Calculations on tetragonal Co2CuMgN (P4/mmm, no. 123) (2 + 2 superlattice) with DFT (PBE) (remark: doubtful: the cell may not be fully relaxed) yield a N(E) within ~0.4 eV of E_F of 0.960 states/eV per atom, a spin polarization near the Fermi level of -49.16 % and a highest spin moment of any atom of 1.769 μ_B.